The point defect Co_Ge in argutite (GeO₂) (charge 0, spin 1/2, about D2h symmetry, nucleus: O with 1 Co at 1.87 Å and 2 Ge at 1.89 Å, 1.87 Å from the atom with the most spin, mean of 2 alike) was studied in r2SCAN on HSE06 geometries (remark: in a test radical the isotropic part was over 25% off the all-electron value), where its ¹⁷O A_iso equals -4.59 MHz and its uniaxial hyperfine constant b of the oxygen-17 nucleus (A∥ = a + 2b) equals -11.2 MHz.
Within HSE06-D3(BJ)//r2SCAN+rVV10 with a ωB97M-V cluster correction, the etch step (*Ge)2(*GeH)Ge(OH) + HF(g) + HF(g) → (*Ge)(*GeH)GeF(OH) + *GeH + HF(g) (HF breaking the Ge-Ge back bond, with a second HF as the proton's relay) on Ge(100)-(2×1), with one OH and one H on each dimer, and every OH on the same side of the row (at the Ge that starts bonded to O at 1.80, Ge at 2.44, Ge at 2.45 and Ge at 2.52 Å, whose 2.44 Å bond breaks, 1.28 nm² cell) (remark: r2SCAN+rVV10 missed its lab check on barriers; the relay never takes the proton) is found to have a reaction barrier measured from the adsorbed initial state of 2.22 eV, a TS energy relative to isolated reactants of 0.68 eV and a ΔE‡_rev (adsorbed products → TS) of 1.27 eV.
Within HSE06, Ir on Zr's site in monoclinic ZrO2 (P21/c) (charge 0, spin 1/2, about C1 symmetry, nucleus: Ir with 6 O at 1.94 to 2.12 Å, part of the defect and with the most spin) (remark: transition-metal guests' couplings missed their lab check; much of the isotropic part may be the PAW potential's error; the PAW potential made test molecules' isotropic parts too large; the orbital term is left out, and may be large; the isotropic part lacks core polarization; in a test radical the isotropic part was over 25% off the all-electron value) is found to have a ¹⁹³Ir isotropic hyperfine coupling constant A_iso of -57.6 MHz.
the gas-phase dissociative electron attachment e⁻ + ZnH(OSiMe3) → ZnH + OSiMe3⁻ was studied in CCSD(T)//ωB97X-D3(BJ) (remark: not checked against measurements), where its thermochemical threshold E_th(0 K) equals 1.83 eV.
The point defect Mgᵢ in 3R-InSe was studied in DD-RSH-CAM + a hydrogenic model with r2SCAN's band mass (remark: a lower state may be missing; this method missed its lab check), where its (+1/+2) CTL above the VBM equals 1.37 eV and its (+1/+2) CTL below the CBM equals 0.08 eV.
Within ωB97M-V//r2SCAN+rVV10, InMe3 adsorbed on bare tetragonal SrTiO3(001), SrO-ended (associative (non-dissociative) adsorption at 0.83 nm⁻²) (remark: not checked against measurements; the real surface's reconstruction is left out) is found to have an adsorption energy (negative if bound) of -2.22 eV.
Hf_La–V_O in hexagonal La₂O₃ (P3̄m1) (charge -2, spin 3/2, on the O site with 4 La at a mean 2.39 Å, about C3v symmetry, nucleus: La with 6 O at 2.39 to 2.97 Å, with the most spin, mean of 3 alike) was studied in r2SCAN on HSE06 geometries (remark: the ground state is unsure), where its atomic spin population (Voronoi partitioning) equals 0.471 electrons.
Within HSE06 ΔSCF on r2SCAN geometries, an O atom (neighbours Ga at 1.79 Å (which has 4 O), Ga at 1.88 Å (5 O), Ga at 2.21 Å (5 O); 3.57 Å from the defect) at an O vacancy (charge +2; the missing O was bonded to 1 In, 2 Ga and 1 Zn; nearest metals In at 2.4 Å, Ga at 2.5 Å, Zn at 2.7 Å, Ga at 2.8 Å and Zn at 3.2 Å) in amorphous oxide with a metal composition of In:Ga:Zn = 1:4:1 (remark: not checked against measurements; a learned potential made the glass; includes a lasting rearrangement of the glass; without the cell's charged background, about 0.2 eV higher per unit of positive charge) is found to have an O 1s BE shift vs. mean O BE of the defect-free film of -0.42 eV.